Calculated properties

formula & space group & system & functional & energy relative to the unstrained cell [meV/atom] & mean in-plane stress, positive in tension [GPa] \\
\hline
ScGa$_2$AlO$_6$ & R3, No. 146 & -1% biaxial strain in the (0001) plane & CHGNet 0.3.0 (machine-learned potential) & 2.375 & -3.860 \\